Crystal & Symmetry & Method & Result \\
\hline
Zn4OF6 & P42/nmc & r2SCAN shifted to the HSE06 gap & long-wavelength refractive index 1.61; electronic dielectric constant 2.58; 589 nm refractive index 1.62; static electronic birefringence 0.005; double refraction for 589 nm light 0.006; Abbe coefficient 66 \\
rhombohedral Tl2PbMnO6 & R3 & r2SCAN shifted to the HSE06 gap & long-wavelength refractive index 2.83; electronic dielectric constant 8.01; 589 nm refractive index 3.37; static electronic birefringence 0.115; double refraction for 589 nm light 0.192; direct absorption onset at α = 1 μm⁻¹ 1.65 eV \\
triclinic (H3O)Na3(UO2)2(SeO3)4·H2O & P-1 & r2SCAN+rVV10 shifted to the HSE06 gap & long-wavelength refractive index 1.80; electronic dielectric constant 3.24; 589 nm refractive index 1.84; static electronic birefringence 0.069; double refraction for 589 nm light 0.060; Abbe coefficient 28 \\
triclinic Ag2AuNpCl8 & P-1 & r2SCAN+rVV10 shifted to the HSE06 gap & long-wavelength refractive index 2.06; electronic dielectric constant 4.26; 589 nm refractive index 2.29; static electronic birefringence 0.245; double refraction for 589 nm light 0.549; direct absorption onset at α = 1 μm⁻¹ 1.66 eV \\
InCrI6 & C2 & r2SCAN+U+rVV10 shifted to the HSE06 gap & long-wavelength refractive index 2.38; electronic dielectric constant 5.68; 589 nm refractive index 2.78; static electronic birefringence 0.082; double refraction for 589 nm light 0.139; direct absorption onset at α = 1 μm⁻¹ 2.20 eV \\
rhombohedral KZn2(BO3)Br2 & R32 & r2SCAN shifted to the HSE06 gap & long-wavelength refractive index 1.61; electronic dielectric constant 2.58; 589 nm refractive index 1.63; static electronic birefringence 0.046; double refraction for 589 nm light 0.050; Abbe coefficient 43 \\
orthorhombic Ga2CrSbO8 & Cmmm & r2SCAN+U shifted to the HSE06 gap & long-wavelength refractive index 2.53; electronic dielectric constant 6.38; 589 nm refractive index 3.47; static electronic birefringence 0.495; double refraction for 589 nm light 1.190; direct absorption onset at α = 1 μm⁻¹ 1.82 eV \\
cubic ZnInF3 & Pm-3m & r2SCAN shifted to the HSE06 gap & long-wavelength refractive index 1.93; electronic dielectric constant 3.73; 589 nm refractive index 2.01; Abbe coefficient 16; direct absorption onset at α = 1 μm⁻¹ 3.95 eV; calculated absorption onset energy minus bandgap 0.36 eV \\
triclinic RbFeHfS3 & P-1 & r2SCAN shifted to the HSE06 gap & long-wavelength refractive index 2.74; electronic dielectric constant 7.50; 589 nm refractive index 2.88; static electronic birefringence 0.714; double refraction for 589 nm light 0.932; direct absorption onset at α = 1 μm⁻¹ 0.96 eV \\
triclinic C7H10OS4Si & P-1 & r2SCAN+rVV10 shifted to the HSE06 gap & long-wavelength refractive index 1.86; electronic dielectric constant 3.47; 589 nm refractive index 1.91; static electronic birefringence 0.258; double refraction for 589 nm light 0.288; Abbe coefficient 23 \\
monoclinic silver thiocyanate & - & r2SCAN shifted to the HSE06 gap & long-wavelength refractive index 2.13; electronic dielectric constant 4.53; 589 nm refractive index 2.22; static electronic birefringence 0.414; double refraction for 589 nm light 0.471; Abbe coefficient 17 \\
monoclinic C4S6 & P2_1/c & r2SCAN+rVV10 shifted to the HSE06 gap & long-wavelength refractive index 2.37; electronic dielectric constant 5.64; 589 nm refractive index 2.70; static electronic birefringence 0.359; double refraction for 589 nm light 0.511; direct absorption onset at α = 1 μm⁻¹ 2.46 eV \\
orthorhombic LiSrTa2O6F & Imma & r2SCAN shifted to the HSE06 gap & long-wavelength refractive index 1.96; electronic dielectric constant 3.83; 589 nm refractive index 2.00; static electronic birefringence 0.050; double refraction for 589 nm light 0.057; Abbe coefficient 31 \\
orthorhombic NaHoSiO4 & Pnma & r2SCAN shifted to the HSE06 gap & long-wavelength refractive index 1.67; electronic dielectric constant 2.78; 589 nm refractive index 1.68; static electronic birefringence 0.029; double refraction for 589 nm light 0.031; Abbe coefficient 62 \\
Na3Zn2AuO6 & C2/m & r2SCAN shifted to the HSE06 gap & long-wavelength refractive index 2.16; electronic dielectric constant 4.67; 589 nm refractive index 2.27; static electronic birefringence 0.204; double refraction for 589 nm light 0.256; Abbe coefficient 13 \\
monoclinic C7H14BiNO2S2 & P2_1 & r2SCAN+rVV10 shifted to the HSE06 gap & long-wavelength refractive index 1.89; electronic dielectric constant 3.57; 589 nm refractive index 1.95; static electronic birefringence 0.049; double refraction for 589 nm light 0.050; Abbe coefficient 21 \\